DFT results

- aqueous equilibrium [Zr(H2O)8]⁴⁺ + Cl⁻ ⇌ [ZrCl(H2O)7]³⁺ + H2O: PBE0-D3(BJ)/SMD//B3LYP-D4 with no outer waters (remark: the same calculation in ωB97M-V/SMD missed its lab check; the method's mean absolute error on like measurements is 8.8 log units) log10 K_assoc at T = 25 °C 8.7